Computed values

At the r²SCAN+rVV10 level, trigonal Nb<sub>2</sub>Sn<sub>3</sub>SSe<sub>9</sub> in P3m1 (biaxial ε<sub>∥</sub> = +3%, (0001) plane) shows a density of electronic states g(E) within roughly 0.4 eV on either side of the Fermi level of 0.330 states/eV per atom, a strain energy of 18.73 meV per atom and a half-trace of the in-plane stress tensor (compression negative) of 3.959 GPa.
According to WC, Nb5B6 in Cmmm (+1.5% uniaxial strain along [010]) has a density of electronic states g(E) within roughly 0.4 eV on either side of the Fermi level of 0.301 states/eV per atom.
According to r2SCAN meta-GGA, orthorhombic lanthanum nickel antimonide (La<sub>2</sub>NiSb) in Pnma (+2% strain along [001], no Poisson relaxation) has a density of electronic states g(E) within roughly 0.4 eV on either side of the Fermi level of 0.753 states/eV per atom, a strain energy of 2.532 meV per atom and a uniaxial stress (tension positive) of 1.358 GPa.
At the DFT (PBEsol) level, HfFe2B2 in I4/mmm (+1.5% biaxial strain in the (001) plane, other dimensions held) shows a density of electronic states g(E) within roughly 0.4 eV on either side of the Fermi level of 0.643 states/eV per atom, a maximum site-projected spin moment of 1.390 μB, a MAE per atom (> 0 for easy axis) of 0.082 meV per atom, a magneto-crystalline anisotropy energy (MAE) per volume (positive values favour an easy axis) of 1.266 MJ/m³, an orbital moment of the most magnetic element of 0.036 μB and a strain energy of 8.918 meV per atom.